First-principles data

- AuPd₂Hf [P4/mmm], neutral Pd-on-Hf antisite (PdHf), 32-atom supercell, referenced to the pure elements: DFT (PBEsol) energy of formation 1.73 eV
- Mo₅W₁₁ [Pm], neutral W vacancy (VW) (site 1 of 8), W-rich environment, 32 atoms per supercell: HSE06 hybrid DFT (remark: doubtful: it includes the strain energy of another functional's geometry) energy of formation 4.08 eV
- Sn₅Cu₆Au [P-6m2], neutral interstitial Sn (Snᵢ), 36-atom supercell, referenced to the pure elements: BEEF-vdW (remark: doubtful: it includes the strain energy of another functional's geometry) energy of formation 0.67 eV
- Li₄HF₃ [Pm-3m], neutral F vacancy (VF), 32-atom supercell, referenced to the pure elements: r2SCAN meta-GGA energy of formation 7.41 eV
- Al₂Pt₃Sc [P6₃/mmc], neutral Pt-on-Sc antisite (PtSc), 48-atom supercell, referenced to the pure elements: DFT-LDA (remark: doubtful: it includes the strain energy of another functional's geometry) energy of formation 3.36 eV
- HfTi2N4 [Cmcm], neutral Ti vacancy, 42-atom cell, from the pure elements: DFT (PBEsol) energy of formation 9.48 eV
- AlGa₅InSb₇ [Cm], neutral interstitial Al (Alᵢ), 28-atom supercell, referenced to the pure elements: DFT (PBEsol) (remark: doubtful) energy of formation 1.75 eV
- Sn₂Ge₃ [C2/m], neutral Ge vacancy (VGe) (site 3 of 3), Ge-rich environment, 30 atoms per supercell: HSE06 hybrid DFT (remark: doubtful: it includes the strain energy of another functional's geometry) energy of formation 1.99 eV
- Ni₂Zr₃Si₄ [C2/m], neutral Si vacancy (VSi) (3-fold site), 27-atom supercell, referenced to the pure elements: rMS-RPBEl (remark: doubtful: it includes the strain energy of another functional's geometry) energy of formation 2.24 eV
- Sn₂HfSc₃C₂ [P3m1], neutral C vacancy (VC) (next to 3 Hf and 3 Sc), 32-atom supercell, referenced to the pure elements: DFT (PBEsol) energy of formation 2.78 eV
- Ag₃Rb₂CsAs₂ [R-3m], neutral Rb vacancy (VRb), 32-atom supercell, referenced to the pure elements: r2SCAN meta-GGA energy of formation 2.15 eV
- NbTaAsP [Cc], neutral Ta vacancy (VTa) (site 2 of 2), 32-atom supercell, referenced to the pure elements: r2SCAN+rVV10 energy of formation 3.92 eV
- CrNb₂ [I4/mmm], neutral B interstitial (Bᵢ), Nb-rich environment, 27 atoms per supercell: HSE06 hybrid DFT (remark: doubtful: it includes the strain energy of another functional's geometry) energy of formation 0.35 eV
- TiNbAl6 [C2/m], neutral Al vacancy (next to 8 Al, 2 Nb and 2 Ti), 24-atom cell, from the pure elements: r2SCAN meta-GGA energy of formation 2.58 eV
- ZnCo₂V₂ [P4/mbm], neutral vanadium-on-Zn antisite, 30-atom supercell, referenced to the pure elements: r2SCAN meta-GGA energy of formation 0.40 eV
- W2Mo2GeSi7 [P4mm], neutral Ge vacancy, 48-atom cell, from the pure elements: DFT (PBEsol) energy of formation 2.14 eV
- Hf2TiMo3N6 [P1], neutral Mo vacancy (site 3 of 3), 36-atom cell, from the pure elements: HSE06 hybrid DFT (remark: doubtful: it includes the strain energy of another functional's geometry) energy of formation 0.99 eV
- Al₈CoTi₃ [P2/m], neutral Al vacancy (VAl) (site 3 of 5), 24-atom supercell, referenced to the pure elements: MACE-MPA-0 (machine-learned potential) energy of formation 1.76 eV
- ZnCu₂AgSc₄ [R-3m], neutral Zn-on-Ag antisite (ZnAg), 32-atom supercell, referenced to the pure elements: r2SCAN+SOC energy of formation -0.31 eV
- In₄Pd₄Mg₅ [P-1], neutral Pd vacancy (VPd), 26-atom supercell, referenced to the pure elements: DFT (PBEsol) energy of formation 1.39 eV
- InGa6P7 [P1], neutral P vacancy (site 3 of 4), 28-atom cell, from the pure elements: DFT (PBEsol) energy of formation 3.50 eV
- AlAg₅Au₂ [Pbam], neutral Au vacancy (VAu), 32-atom supercell, referenced to the pure elements: HSE06 hybrid DFT (remark: doubtful: it includes the strain energy of another functional's geometry) energy of formation 0.97 eV
- Al₄NP₂As [Pmm2], neutral P vacancy (VP) (site 1 of 2), 32-atom supercell, referenced to the pure elements: vdW-DF (remark: doubtful: it includes the strain energy of another functional's geometry) energy of formation 3.35 eV
- Ni₇V [Fm-3m], neutral vanadium-on-Ni antisite (next to 12 Ni), Ni-rich environment, 32 atoms per supercell: r2SCAN+rVV10 energy of formation -1.14 eV